Computed values

ScBa2TaO6 in Amm2 by MACE-MPA-0 (machine-learned potential) -> bulk modulus B0 125 GPa